formula	symmetry	system	functional	remark	result
monoclinic CaNiSi2	C2/c, #15	As-on-Si substitution (4-fold site), 1 out of 16	r2SCAN+rVV10+SOC	-	density of states within about 0.4 eV of the Fermi level 0.378 states/eV per atom
triclinic Sn8Si7C	P1, #1	Bi-on-Si substitution (site 7 of 7), 1 out of 14	TASK	-	density of states within about 0.4 eV of the Fermi level 0.110 states/eV per atom
orthorhombic YbAuIn2	Cmcm, #63	-	DFT-PBEsol	doubtful: two programs disagree under PBEsol	density of states within about 0.4 eV of the Fermi level 3.394 states/eV per atom
MgAu6Zn5	C2/m	neutral Zn vacancy (site 2 of 3), 24-atom cell	r2SCAN+SOC	doubtful	density of states within about 0.4 eV of the Fermi level 0.242 states/eV per atom
Ba3LaSn2O9	P-3m1	-	optB88-vdW	-	density of states within about 0.4 eV of the Fermi level 0.696 states/eV per atom
tetragonal GdCoSi3	I4mm, #107	Ni-on-Si substitution (5-fold site), 1 out of 15	DFT-PBEsol	-	density of states within about 0.4 eV of the Fermi level 0.379 states/eV per atom; spin polarisation near the Fermi level -12.06 %; net spin moment of the cell 34.49 μB; largest spin moment on one atom 6.939 μB
hexagonal Mg2Al3B10	P6/mmm, #191	-	DFT-HSE06	-	density of states within about 0.4 eV of the Fermi level 0.077 states/eV per atom; shear modulus (Hill average) 124.6 GPa; Young's modulus (Hill average) 305.4 GPa; elastic constant C11 591.2 GPa; elastic constant C12 89.00 GPa; elastic constant C13 -20.89 GPa
tetragonal Sr2Pt4AlGe3	P-4m2, #115	-	DFT-PBEsol	-	density of states within about 0.4 eV of the Fermi level 0.533 states/eV per atom
monoclinic Sc3Au2AlZn3	Cm, #8	-	BLYP	-	density of states within about 0.4 eV of the Fermi level 0.630 states/eV per atom
tetragonal MnPd4Cu4	I4/mmm, #139	-	DFT-PBEsol	-	density of states within about 0.4 eV of the Fermi level 0.489 states/eV per atom; spin polarisation near the Fermi level 4.39 %; largest spin moment on one atom 3.681 μB
trigonal LaSc2NO2	P-3m1, #164	neutral Sc vacancy, periodic cell with 24 atoms	DFT-PBEsol	-	density of states within about 0.4 eV of the Fermi level 0.210 states/eV per atom
tetragonal Ti2Si	I4/mcm, #140	-	DFT-HSE06	-	density of states within about 0.4 eV of the Fermi level 0.358 states/eV per atom
tetragonal LaRh2Cu4	I4/mmm, #139	neutral La vacancy, periodic cell with 28 atoms	r2SCAN+SOC	-	density of states within about 0.4 eV of the Fermi level 0.744 states/eV per atom
cubic ScNi2	Fd-3m, #227	-	HSE03	-	density of states within about 0.4 eV of the Fermi level 0.571 states/eV per atom
monoclinic ordered HfSe1.5Te0.5	C2/m, #12	-	rVV10	-	density of states within about 0.4 eV of the Fermi level 0.174 states/eV per atom
orthorhombic CrFeIr2	Pmm2, #25	neutral interstitial C, periodic cell with 32 atoms	r2SCAN+rVV10	doubtful: the cells may be in different spin or electronic states, so their differences needn't come from the stated change	density of states within about 0.4 eV of the Fermi level 0.713 states/eV per atom